Simulation summary

α-cristobalite SiO₂(101) surface with 4.9 single silanols/nm², etch step (*NH)Si(CH3)3 + HF(g) + H2O(g) → *NH2 + H2O(g) + SiF(CH3)3(g) (HF breaking the last Si-N back bond, with H2O as the proton's relay), 1.63 nm² cell / HSE06-D3(BJ)//r²SCAN+rVV10 with a ωB97M-V cluster correction (remark: r2SCAN+rVV10 missed its lab check on barriers) / activation barrier (from the adsorbed state): 0.77 eV / transition-state energy (relative to the separated reactants): -0.68 eV / reverse barrier (from the adsorbed products): 0.95 eV
otherwise H-terminated Si(001)-(2×1), reaction AsHC(CH3)3* → AsH2* + CH2C(CH3)2(g) (β-hydride elimination; the group's β H atom goes to the As atom that bore the alkyl) at the two atoms of one dimer (Si-AsHC(CH3)3 and Si-H), 2.36 nm² cell / HSE06-D3(BJ)//r²SCAN+rVV10 (remark: not checked against measurements; a lower path may exist; a spin crossing wasn't calculated; a structure isn't fully relaxed; the saddle may be that of another motion) / activation barrier: 2.26 eV / reverse barrier (from the adsorbed products): 1.30 eV